Cd<sub>4</sub>O<sub>8</sub>SiSn (space group C2/m) by SevenNet-0 (machine-learned potential) => enthalpy of formation -1.48 eV/atom
Ga2AsBi (space group P-4m2), at 2 GPa by PET-OMat-S (machine-learned potential) => volume per atom 22.5 A^3/atom
ordered Hg<sub>0.5</sub>Zn<sub>0.5</sub>Se (space group P3m1) by r2SCAN meta-GGA => volume per atom 26.0 A^3/atom
zinc-blende GaP (space group F-43m) by DFT (PBEsol) => calculated E<sub>g</sub>^dir 1.803 eV; vs observed: smallest direct gap = 2.9 eV (0 K)
CMo<sub>3</sub>N<sub>3</sub>Ti (space group P3m1), (0001) biaxial strain, ε = +1.6% by DFT-LDA => volume per atom 9.9 A^3/atom
CuAu-I-type MnNi by DFT (PBE) => DOS within ~0.2 eV of E<sub>F</sub> 0.716 states/eV per atom, Fermi velocity averaged over the Fermi surface 3.379 10⁵ m/s, spin polarization P close to the Fermi level -61.25 %, largest atomic spin magnetic moment 3.535 μ_B
In7Bi (space group P-6m2) by DFT (PBE) => volume per atom 28.6 A^3/atom
GeMn<sub>3</sub> (space group Pm-3m), in the unit cell of Ni<sub>3</sub>Ge by DFT (PBE) => DOS within ~0.2 eV of E<sub>F</sub> 0.989 states/eV per atom, spin polarization P close to the Fermi level 67.28 %, largest atomic spin magnetic moment 1.609 μ_B; vs observed: unstrained GeMn3 (D0_19, P63/mmc): ordered moment = 2.4 μB (for Mn, 77 K, composition Mn3.4Ge)
Al2O3 (space group R3m) by DFT (PBEsol) => lowest zone-center optical phonon frequency (negative if imaginary) 224.6 1/cm
ZrTiS2Se2 (space group P3m1), -3% biaxial strain in the (0001) plane by PBE+D3(BJ) (remark: without LO-TO splitting) => ω<sub>max</sub>(Γ) 366 1/cm
RhRu (space group C2/m), (100) biaxial strain, ε = +0.8% by DFT (PBE) => a-axis length 8.927 Å, length of lattice vector b 2.713 Å, lattice constant c 4.720 Å, crystal density 12.03 g/cm3, avg. NN distance r<sub>NN</sub> 2.681 Å, smallest first-neighbour distance of ruthenium 2.675 Å
AlGaInP<sub>3</sub> (space group P3m1) by DFT (PBE) => hole effective mass (harmonic mean over directions) 0.247 m_0
MnFeNi6 (space group P4/mmm), +1.5% biaxial strain in the (001) plane by SevenNet-0 (machine-learned potential) => volume per atom 11.3 A^3/atom
Ge<sub>4</sub>Ni<sub>2</sub>PtRu (space group Pm), (010) biaxial strain, ε = +0.75% by DFT-LDA (remark: doubtful) => total energy per atom referenced to zero strain 0.655 meV/atom
Cd<sub>2</sub>S<sub>3</sub>Sr (space group Cmmm) by DFT (PBE) => DOS within ~0.2 eV of E<sub>F</sub> 0.132 states/eV per atom
Ge<sub>2</sub>Zr (space group Cmcm) by DFT (PBE) => DOS within ~0.2 eV of E<sub>F</sub> 0.250 states/eV per atom